Crystal & Symmetry & Case & Method & Formation energy [eV] \\
\hline
tetragonal MgRu2Sn2 & P4/mbm & neutral Mg-on-Ru antisite (Mg_Ru), relative to the pure elements, supercell of 30 atoms & r2SCAN & 0.99 \\
SnZnTe2 & - & neutral Sn monovacancy (V_Sn) in a sheet, relative to the pure elements, supercell of 36 atoms & MACE-MPA-0 (machine-learned potential) & 0.73 \\